Simulation summary

crystal & symmetry & case & functional & remark & specific surface energy [J/m^2] \\
\hline
tetragonal Ti2Pd2GaBi & I-42d, no. 122 & (110) slab, 4.3 Å thick film & r²SCAN+D3(BJ) & - & 1.6 \\
CaVGe3 & P63/mmc & (11-20) surface, 12.3 Å film & r²SCAN & doubtful: the cells may be in different spin or electronic states, so their differences needn't come from the stated change & 1.3 \\
tetragonal Ti4Mo & I4/m, no. 87 & (101) slab, 8.7 Å thick film & rVV10 & doubtful: it includes the strain energy of another functional's geometry & 2.3 \\
orthorhombic LaCuO3 & Ama2, no. 40 & (010) slab, 12.7 Å thick film & r²SCAN+rVV10 & - & 1.2 \\
tetragonal Ti2PdSi2 & P4/mbm, no. 127 & (100) slab, 6.2 Å thick film & HSE06 & doubtful: it includes the strain energy of another functional's geometry & 2.2 \\
Ti2Co6B & Fm-3m & (111) surface, 8.4 Å film & GGA-PBEsol & - & 3.0 \\
orthorhombic TiTaAl4 & Cmcm, no. 63 & (010) slab, 6.1 Å thick film & GGA-PBEsol & - & 2.0 \\
tetragonal Hf2Ti3CN4 & I4mm, no. 107 & (110) slab, 8.7 Å thick film & GGA-PBEsol & - & 1.5 \\
monoclinic Sc2Cr2CSi2 & C2/m, no. 12 & (100) slab, 4.2 Å thick film & HSE06 & doubtful: it includes the strain energy of another functional's geometry & 1.8 \\
trigonal NiCuSb2 & P-3m1, no. 164 & (10-10) slab, 10.5 Å thick film & r²SCAN & - & 0.7 \\
monoclinic LaTiO3 & C2/m, no. 12 & (001) slab, 11.7 Å thick film & MACE-MPA-0 (machine-learned potential) & - & 0.9 \\
trigonal CaMg2PBi & P3m1, no. 156 & (11-20) slab, 8.9 Å thick film & r²SCAN & - & 0.7 \\
hexagonal LaRhGe & P6_3/mmc, no. 194 & (11-20) slab, 6.4 Å thick film & r²SCAN+SOC & doubtful: it includes the strain energy of another functional's geometry & 1.3 \\
pyrite-type SiN2 & - & (001) slab, 4.4 Å thick film & GGA-PBEsol & - & 2.4 \\
tetragonal Zr4In2N & I4_1/amd, no. 141 & (101) slab, 8.7 Å thick film & r²SCAN & - & 1.7 \\
TbNbO4 & C2/c & (010) surface, 5.5 Å film & MACE-MPA-0 (machine-learned potential) & - & 1.0 \\
cubic Hf2MoPd & Fm-3m, no. 225 & (110) slab, 6.9 Å thick film & LDA & doubtful: it includes the strain energy of another functional's geometry & 2.4 \\
RuNiSi & Pnma & (100) surface, 8.2 Å film & r²SCAN+rVV10 & - & 3.0 \\
orthorhombic CoNiSi4 & Pmmn, no. 59 & (100) slab, 3.8 Å thick film & LDA & doubtful: it includes the strain energy of another functional's geometry & 1.9 \\
rhombohedral RbLi2BiCl6 & R-3, no. 148 & (11-20) slab, 13.1 Å thick film & MACE-MPA-0 (machine-learned potential) & doubtful: the cells may differ in a second way, such as a distortion that only some of them made, so their differences needn't come from the stated change & 0.1 \\
orthorhombic UWC2 & Pnma, no. 62 & (010) slab, 8.0 Å thick film & r²SCAN & - & 3.1 \\
tetragonal MoCr4 & I4/m, no. 87 & (100) slab, 9.7 Å thick film & HSE06 & doubtful: it includes the strain energy of another functional's geometry & 3.6 \\
Hf2S & P63/mmc & (11-20) surface, 6.7 Å film & r²SCAN & - & 2.0 \\
orthorhombic CsBr3 & Pnma, no. 62 & (001) slab, 14.3 Å thick film & r²SCAN & - & 0.1 \\